* SnHfS2Se2 (space group P3m1, no. 156), on the lattice of SnPtS2Se2: PBE+D3(BJ) calculated smallest direct gap 1.156 eV
* ordered Sn0.25Ge0.75Te (space group Pm, no. 6): SevenNet-0 (machine-learned potential) (remark: doubtful: it includes the strain energy of another functional's geometry) formation energy -0.1 eV/atom